Simulation summary

We ran PET-MAD-S 1.6 (machine-learned potential) on Cs2GeF2Br3Cl [Fmm2] (remark: doubtful: the cell and its end members may not have kept one structure) and found that its energy of mixing from Cs2GeF2Cl4 and Cs2GeF2Br4 in the I4/mmm structure is 2.413 meV/atom.